DFT results

the reaction ZrCpCl3* + Al(CH3)2Cl* → ZrCpCl2* + Al(CH3)2Cl2* on Al-terminated D023-ZrAl3(110) was studied in rev-vdW-DF2 (remark: this method puts whole depositions too far uphill), where its surface reaction energy ΔE, each adsorbate in its own cell equals -0.11 eV. The reaction O-SiH2(NHtBu)* + OH → O-SiH(NHtBu)(OH)* + H (ligand's substitution by a radical; following O-H* + SiH2(NHtBu)2 → O-SiH2(NHtBu)* + tBuNH2; the grafted Si is bonded to one O of the surface) on α-cristobalite SiO2(101) with 4.9 single silanols per nm² (1.63 nm² cell) was studied in HSE06-D3(BJ)//r²SCAN+rVV10 (remark: not checked against measurements; other bonds change too), where its E_rxn (separated products vs. separated reactants) equals -0.06 eV.